Computed values

According to r2SCAN, Sb_Zn in O1 Zn1 (q = +2, 1 unpaired spin) has a minimum principal value of the onsite force-constant tensor Φii of the antimony atom of 22.9 eV/Å², an intermediate principal on-site spring constant k_mid of antimony of 24.9 eV/Å² and an on-site force constant of Sb along the stiffest direction of 24.9 eV/Å².